{"formula": "interstitial C at the coincidence interface of Si-terminated CoSi2(111) with β-Si3N4(0001)", "case": "one solute atom per 0.49 nm², matched at 4:1 surface cells, rotated by 0°, Si3N4 strained by -1.2% and -1.2%", "xc": "r2SCAN", "remark": "not checked against measurements; an idealized interface, with no sites tried inside the Si3N4; it's nearly two separate defects in one place; depends on the coverage, as the cell is narrow", "segregation energy from its most stable form, which pushes one Co off its site into an interstice, in bulk CoSi2 (negative if bound) (most stable site) [eV]": -0.91}